Computed values

HSE06 ΔSCF on r2SCAN+rVV10 geometries gives a surface As atom (bonded to 3 Ga, and to Ti of the adsorbate; 0.4 Å below the adsorbate-free surface's top heavy atom) beside intact adsorbed TiCl4 on clean GaAs(110) slab (adsorbed at an areal density of 0.74/nm²) (remark: its lab check passed, but had no case like this; its calibration, in a metal, may not carry over) an As 3d5/2 BE (vs. E_vac of the adsorbate-free surface, one-point calibration to experiment) of 45.94 eV.